crystal; case; method; remark; result
reaction Ru(Me-amd)2(CO)2* + O* → Ru(Me-amd)2(CO)* + CO2* on Ru(10-11); Me-amd: N,N'-dimethylacetamidinate; harmonic transition-state theory on rev-vdW-DF2; "this method missed its lab check on barriers; only an estimate, as no saddle converged"; "log10 of the forward rate constant in site⁻¹ s⁻¹ at 200 °C and unit coverages -5.1; log10 of the forward rate constant in site⁻¹ s⁻¹ at 300 °C and unit coverages -2.0; log10 of the forward rate constant in site⁻¹ s⁻¹ at 400 °C and unit coverages 0.3; log10 of the site-normalized backward rate constant in s⁻¹ at unit coverages, 300 °C 2.0"
dissociation of adsorbed cyclo[C(CHCH2)CHCHCHCHCH] into cyclo[C(CHCH)CHCHCHCHCH]* and H* on Mo(110); -; harmonic transition-state theory on rev-vdW-DF2; this method missed its lab check on barriers; "log10 kf(200 °C) in s⁻¹ 7.9; log10 kf(300 °C) in s⁻¹ 8.8; log10 kf(400 °C) in s⁻¹ 9.5; log10 of the site-normalized backward rate constant in s⁻¹ at unit coverages, 300 °C 5.1; log10 γ at 300 °C, γ = reaction probability per gas-surface collision 0.0"